DD-PBE0 on HSE06 geometries run on bixbyite In2O3 (Ia-3), Mg on In's site next to Zn on In's site, charge -1, spin 1/2, on the In site with 6 O at a mean 2.18 Å and the In site with 6 O at a mean 2.19 Å, about C1 symmetry, nucleus: O with 1 Zn at 2.10 Å, 1 Mg at 2.12 Å and 2 In at 2.14 to 2.20 Å, 2.87 Å from the atom with the most spin (remark: this charge is never the stable one) finished: ¹⁷O Fermi contact term = -6.44 MHz, ¹⁷O anisotropic hfi parameter (A∥ − a)/2 = -6.89 MHz, ¹⁷O CQ = -2.54 MHz, site spin magnetisation (Voronoi-cell integration) = 0.039 electrons
DD-PBE0 on HSE06 geometries run on ZrSiO4 (I41/amd, No. 141), P_Si-H_i complex, charge -1, spin 1/2, about C1 symmetry, nucleus: O with 1 Si at 1.61 Å and 2 Zr at 2.19 to 2.23 Å, 2.23 Å from the atom with the most spin (remark: this charge is never the stable one) finished: ¹⁷O Fermi contact term = 5.85 MHz, ¹⁷O anisotropic hfi parameter (A∥ − a)/2 = -1.76 MHz, site spin magnetisation (Voronoi-cell integration) = 0.041 electrons
r2SCAN on HSE06 geometries run on β-Ga2O3 (C2/m, No. 12), Li_Ga-Ti_Ga complex, charge 0, spin 1/2, on the Ga site with 4 O at a mean 1.84 Å and the Ga site with 6 O at a mean 2.00 Å, about C1 symmetry, nucleus: O with 3 Ga at 1.85 to 2.00 Å, 2.51 Å from the atom with the most spin (remark: in a test radical the isotropic part was over 25% off the all-electron value) finished: ¹⁷O Fermi contact term = -38.4 MHz, ¹⁷O anisotropic hfi parameter (A∥ − a)/2 = -27.5 MHz
DD-PBE0 on HSE06 geometries run on monoclinic ZrO2, point defect Pt_Zr, charge -3, spin 1/2, about C1 symmetry, nucleus: O with 3 Zr at 2.03 to 2.25 Å, 5.02 Å from the atom with the most spin (remark: this charge is never the stable one) finished: ¹⁷O Fermi contact term = -2.24 MHz, ¹⁷O anisotropic hfi parameter (A∥ − a)/2 = -0.94 MHz, ¹⁷O CQ = -0.77 MHz, site spin magnetisation (Voronoi-cell integration) = 0.007 electrons
HSE06 hybrid DFT run on alpha-quartz SiO2, point defect Tc_Si, charge 0, spin 1/2, about C2 symmetry, nucleus: O with 2 Si at 1.61 Å, 3.95 Å from the atom with the most spin, mean of 2 alike (remark: the ground state is unsure) finished: ¹⁷O Fermi contact term = -0.43 MHz, ¹⁷O anisotropic hfi parameter (A∥ − a)/2 = -0.35 MHz, ¹⁷O CQ = -5.38 MHz, nuclear quadrupole coupling asymmetry η = 0.25, site spin magnetisation (Voronoi-cell integration) = 0.001 electrons, PAW-sphere p spin population of the atom = 0.001 electrons
r2SCAN on HSE06 geometries run on cubic Y2O3 (Ia-3), F on O's site next to Ge on Y's site, charge -1, spin 1/2, on the Y site with 6 O at a mean 2.28 Å, about C1 symmetry, nucleus: O with 1 Ge at 1.89 Å and 3 Y at 2.25 to 2.40 Å, 1.89 Å from the atom with the most spin (remark: in a test radical the isotropic part was over 25% off the all-electron value) finished: ¹⁷O Fermi contact term = -9.22 MHz, ¹⁷O anisotropic hfi parameter (A∥ − a)/2 = -6.63 MHz
HSE06 hybrid DFT run on monoclinic HfO2 (P21/c), Zr on Hf's site next to interstitial H, charge 0, spin 1/2, about C1 symmetry, nucleus: O with 3 Hf at 2.13 to 2.21 Å and 1 Zr at 2.21 Å, 2.21 Å from the atom with the most spin (remark: this charge is never the stable one) finished: ¹⁷O Fermi contact term = -0.95 MHz, ¹⁷O anisotropic hfi parameter (A∥ − a)/2 = -2.97 MHz, ¹⁷O CQ = -0.89 MHz, nuclear quadrupole coupling asymmetry η = 0.75, site spin magnetisation (Voronoi-cell integration) = 0.038 electrons, PAW-sphere p spin population of the atom = 0.006 electrons
PBEsol on HSE06 geometries run on α-Al2O3 (R-3c), C on O's site next to Ga on Al's site, charge 0, spin 1, about C1 symmetry, nucleus: O with 4 Al at 1.86 to 1.99 Å, 2.73 Å from the atom with the most spin, mean of 2 alike finished: ¹⁷O Fermi contact term = -11.1 MHz, ¹⁷O anisotropic hfi parameter (A∥ − a)/2 = -3.72 MHz, ¹⁷O CQ = 2.10 MHz, site spin magnetisation (Voronoi-cell integration) = 0.048 electrons
HSE06 hybrid DFT run on ordered Hf0.5Zr0.5O2 (Pc, No. 7), point defect Au_Hf, polar orthorhombic phase, Hf and Zr in alternate (001) planes, charge 0, spin 1/2, about C1 symmetry, nucleus: O with 1 Au at 2.05 Å, 1 Hf at 2.19 Å and 2 Zr at 2.20 to 2.32 Å, 2.56 Å from the atom with the most spin finished: ¹⁷O Fermi contact term = -11.5 MHz, ¹⁷O anisotropic hfi parameter (A∥ − a)/2 = -6.22 MHz, ¹⁷O CQ = -6.26 MHz, nuclear quadrupole coupling asymmetry η = 0.17, site spin magnetisation (Voronoi-cell integration) = 0.032 electrons, s-orbital spin population in the atom's PAW sphere = 0.002 electrons
r2SCAN on HSE06 geometries run on tetragonal rutile SnO2, point defect Co_Sn, charge +1, spin 1, about C2v symmetry, nucleus: O with 1 Co at 1.91 Å and 2 Sn at 2.09 to 2.11 Å, 1.91 Å from the atom with the most spin, mean of 4 alike (remark: the ground state is unsure; in a test radical the isotropic part was over 25% off the all-electron value) finished: ¹⁷O Fermi contact term = -5.02 MHz, ¹⁷O anisotropic hfi parameter (A∥ − a)/2 = -8.80 MHz
HSE06 hybrid DFT run on rocksalt MgO, point defect Ag_Mg, charge +2, spin 1/2, about D4h symmetry, nucleus: O with 5 Mg at 2.11 to 2.13 Å and 1 Ag at 2.17 Å, 2.17 Å from the atom with the most spin, mean of 2 alike finished: ¹⁷O Fermi contact term = -53.7 MHz, ¹⁷O anisotropic hfi parameter (A∥ − a)/2 = -41.1 MHz, ¹⁷O CQ = -5.37 MHz, nuclear quadrupole coupling asymmetry η = 0.00, site spin magnetisation (Voronoi-cell integration) = 0.245 electrons, s-orbital spin population in the atom's PAW sphere = 0.008 electrons
PBEsol on HSE06 geometries run on rutile GeO2 (P42/mnm), Ir on Ge's site, charge +1, spin 1, about D2h symmetry, nucleus: O with 3 Ge at 1.88 to 1.92 Å, 3.46 Å from the atom with the most spin, mean of 4 alike finished: ¹⁷O Fermi contact term = -2.54 MHz, ¹⁷O anisotropic hfi parameter (A∥ − a)/2 = -0.48 MHz, ¹⁷O CQ = 7.83 MHz, site spin magnetisation (Voronoi-cell integration) = 0.007 electrons